DFT results

At the PBEsol level, NbTi3Si2Ge2 (Pmmm) shows a near-Fermi-level density of states (DOS, window half-width ≈ 0.4 eV) of 0.602 states/eV per atom.

At the LDA level, Al_{Pb} in NbPbO3 (Pm-3m) (1 in 8) shows a near-Fermi-level density of states (DOS, window half-width ≈ 0.4 eV) of 0.354 states/eV per atom.

At the rev-vdW-DF2 level, InB2N3 (P63/mcm) shows a formation enthalpy of -0.6 eV per atom.

According to r2SCAN, the (100) surface of AlTaO4 (C2/m) (11.6 Å film) has a mean nearest-neighbour distance of 1.860 Å, an extent of the slab's atomic coordinates along the surface normal of 10.18 Å and a separation of the closest pair of atoms of 1.790 Å.